Computed values

Pd2InF8 in C2/m, No. 12 by r²SCAN -> lowest optical phonon at the zone centre (negative if imaginary) 67.87 cm⁻¹
Sn2GeSi2 in R-3m, -1.6% biaxial strain in the (0001) plane by r²SCAN -> lowest optical phonon at the zone centre (negative if imaginary) 33.07 cm⁻¹
Ca2CdIBr5 in Cm by rVV10 -> lowest optical phonon at the zone centre (negative if imaginary) 30.67 cm⁻¹
LaNi4In in F-43m by MACE-MPA-0 (machine-learned potential) -> lowest optical phonon at the zone centre (negative if imaginary) 97.19 cm⁻¹